{"formula": "perovskite RbUO3", "xc": "r2SCAN+U", "O 2p electron count per atom (filled states)": 4.7, "oxygen 2p band centre (filled states only, valence band top at zero) [eV]": -2.58}